DFT (r2SCAN) run on rhombohedral RbLuO2 (R-3m) finished: shear modulus = 58 GPa, Young's modulus = 144 GPa
DFT (r2SCAN) run on Ti2MoGe2 (P4/mbm) finished: shear modulus = 90 GPa, Young's modulus = 230 GPa
DFT (r2SCAN) run on monoclinic Tm2Ta2C3 (C2/m) finished: shear modulus = 126 GPa, Young's modulus = 303 GPa
DFT-PBEsol run on orthorhombic Cr2B finished: shear modulus = 198 GPa, Young's modulus = 492 GPa
r2SCAN+rVV10 run on orthorhombic Y2AlTe (Cmcm) finished: shear modulus = 41 GPa, Young's modulus = 101 GPa
DFT (r2SCAN) run on orthorhombic LaTaO4 (Cmc21) finished: shear modulus = 72 GPa, Young's modulus = 184 GPa
DFT (r2SCAN) run on ScTe5 (P-1) finished: shear modulus = 13 GPa, Young's modulus = 31 GPa
r2SCAN+rVV10 run on Y4InTe3 (Cmmm) finished: shear modulus = 32 GPa, Young's modulus = 82 GPa
DFT (r2SCAN) run on orthorhombic LaS2 finished: shear modulus = 41 GPa, Young's modulus = 103 GPa
DFT (r2SCAN) run on lukkulaisvaaraite (Ag2Pd14Te9) finished: shear modulus = 35 GPa, Young's modulus = 94 GPa
DFT (r2SCAN) run on tetragonal Hf3Al2 (P42/mnm) finished: shear modulus = 75 GPa, Young's modulus = 187 GPa
r2SCAN+rVV10 run on trigonal Sb3TeS2 (P-3m1) finished: shear modulus = 20 GPa, Young's modulus = 51 GPa
r2SCAN+rVV10 run on tetragonal BeCdSi2P4 (I-4) finished: shear modulus = 56 GPa, Young's modulus = 139 GPa
DFT (r2SCAN) run on orthorhombic FeSi2 (Cmce) finished: shear modulus = 147 GPa, Young's modulus = 354 GPa; vs measured: Young's modulus = 205 GPa
DFT (r2SCAN) run on orthorhombic CaLaAlO4 (Cmcm) finished: shear modulus = 97 GPa, Young's modulus = 244 GPa
DFT (r2SCAN) run on orthorhombic HgGa2Se3 (Pmma) finished: shear modulus = 13 GPa, Young's modulus = 37 GPa
DFT (r2SCAN) run on cubic Fe2CrAl (F-43m) finished: shear modulus = 64 GPa, Young's modulus = 166 GPa
DFT (r2SCAN) run on tetragonal Tm5Co2Au (I4/mcm) finished: shear modulus = 16 GPa, Young's modulus = 44 GPa
DFT (r2SCAN) run on orthorhombic BaCa2UN4 (Fmm2) finished: shear modulus = 32 GPa, Young's modulus = 86 GPa
DFT (r2SCAN) run on orthorhombic ScNiCu (Pnma) finished: shear modulus = 36 GPa, Young's modulus = 98 GPa
r2SCAN+rVV10 run on tetragonal BiGa2S4 (P4/nnc) finished: shear modulus = 22 GPa, Young's modulus = 53 GPa
DFT (r2SCAN) run on cubic MgZr3 (Pm-3n) finished: shear modulus = 30 GPa, Young's modulus = 81 GPa
DFT (r2SCAN) run on cubic NaSr4B3N6 (Im-3m) finished: shear modulus = 44 GPa, Young's modulus = 111 GPa
DFT (r2SCAN) run on alpha-PbO2-type GeO2 (Pbcn) finished: shear modulus = 148 GPa, Young's modulus = 375 GPa; vs measured: GeO2 (amorphous, vitreous): Young's modulus = 43.3 GPa (298 K); GeO2 (rutile structure, P42/mnm): shear modulus = 150.8 GPa (298 K, isotropic average)
DFT (r2SCAN) run on triclinic Sc4Ga4O11 (P1) finished: shear modulus = 71 GPa, Young's modulus = 182 GPa
r2SCAN+rVV10 run on Mg4ZnTe5 (R3m) finished: shear modulus = 15 GPa, Young's modulus = 39 GPa
r2SCAN+U run on perovskite NdMnO3 finished: shear modulus = 69 GPa, Young's modulus = 179 GPa
DFT (r2SCAN) run on orthorhombic Ba4GaSn3 (Pmm2) finished: shear modulus = 18 GPa, Young's modulus = 45 GPa
r2SCAN+rVV10 run on monoclinic Ba3LaO4 (C2/m) finished: shear modulus = 45 GPa, Young's modulus = 114 GPa
DFT (r2SCAN) run on tetragonal ThAsSe (P4/nmm) finished: shear modulus = 44 GPa, Young's modulus = 114 GPa
r2SCAN+U+rVV10 run on NaCuO (I4/mmm) finished: shear modulus = 25 GPa, Young's modulus = 64 GPa
DFT (r2SCAN) run on monoclinic Fe5Al4Si (C2/m) finished: shear modulus = 82 GPa, Young's modulus = 193 GPa